Simulation summary

* Fe9Sc2Y (R-3m): r2SCAN density of states at the Fermi level 0.61 per eV per atom
* MnCa4N4 (P-1): r2SCAN conduction-band effective mass 3.30 m_0